First-principles data

formula & symmetry & method & result \\
\hline
Cd2Pd & P-3m1 & hybrid DFT (HSE06) & C13 58.67 GPa; C33 128.6 GPa; C44 18.46 GPa; Voigt-Reuss-Hill Poisson ratio ν_VRH 0.395; longitudinal wave velocity of the polycrystalline aggregate 3.101 km s⁻¹; S-wave velocity of the polycrystalline material 1.291 km s⁻¹ \\
AlGaSc2N4 & P3m1 & DFT (PBEsol) & C13 123.2 GPa; C33 220.7 GPa; C44 56.84 GPa; Voigt-Reuss-Hill Poisson ratio ν_VRH 0.330; longitudinal wave velocity of the polycrystalline aggregate 7.858 km s⁻¹; S-wave velocity of the polycrystalline material 3.962 km s⁻¹ \\
Ti2Rh2BiAs & P-4m2 & DFT (PBEsol) & C13 124.2 GPa; C33 214.3 GPa; C44 54.96 GPa; Voigt-Reuss-Hill Poisson ratio ν_VRH 0.349; longitudinal wave velocity of the polycrystalline aggregate 4.991 km s⁻¹; S-wave velocity of the polycrystalline material 2.405 km s⁻¹ \\
HgRb4P2 & R-3m & DFT (PBEsol) & C13 7.70 GPa; C33 38.33 GPa; C44 5.27 GPa; Voigt-Reuss-Hill Poisson ratio ν_VRH 0.294; longitudinal wave velocity of the polycrystalline aggregate 2.663 km s⁻¹; S-wave velocity of the polycrystalline material 1.439 km s⁻¹ \\
Sc2C & R-3m & DFT (r2SCAN) & C13 27.11 GPa; C33 145.9 GPa; C44 28.89 GPa; Voigt-Reuss-Hill Poisson ratio ν_VRH 0.252; longitudinal wave velocity of the polycrystalline aggregate 6.998 km s⁻¹; S-wave velocity of the polycrystalline material 4.028 km s⁻¹ \\
Cu2ZnI4 & I-42m & DFT (PBEsol) & C13 19.12 GPa; C33 34.44 GPa; C44 18.08 GPa; Voigt-Reuss-Hill Poisson ratio ν_VRH 0.273; longitudinal wave velocity of the polycrystalline aggregate 2.721 km s⁻¹; S-wave velocity of the polycrystalline material 1.520 km s⁻¹ \\
InCu2Rh & P4/mmm & DFT (PBEsol) & C13 125.9 GPa; C33 217.2 GPa; C44 86.52 GPa; Drude plasma energy ħω_p averaged over directions 4.722 eV; Drude ħω_p (ab-plane component) 5.157 eV; Drude ħω_p (c-axis component) 3.700 eV \\
ZnBeTe2 & P3m1 & DFT (PBEsol) & C13 26.89 GPa; C33 121.0 GPa; C44 24.91 GPa; Voigt-Reuss-Hill Poisson ratio ν_VRH 0.267; longitudinal wave velocity of the polycrystalline aggregate 4.151 km s⁻¹; S-wave velocity of the polycrystalline material 2.339 km s⁻¹ \\